Calculated properties

Task: estimate the DFT-r2SCAN result for AlNb2HfC2 in P63/mmc, #194.
Answer: interband ε2 (0.5 eV) 22, interband ε2 (0.75 eV) 22, interband ε2 (1 eV) 21, interband ε2 (1.25 eV) 21, interband ε2 (1.5 eV) 22 and interband ε2 (2 eV) 19

Q: What does DFT-r2SCAN give for Nb2SnBa3O9 in P-3m1, #164?
A: The r2SCAN gap without the coupling is 1.36 eV.

Task: estimate the DFT-r2SCAN result for NbWCo in Fddd.
Answer: formation energy 0.02 eV per atom

Task: estimate the DFT-r2SCAN result for TiSc3K3S8 in R-3m, #166.
Answer: energy above hull 4 meV/atom, cohesive energy 4.79 eV/atom and density 2.59 g/cm³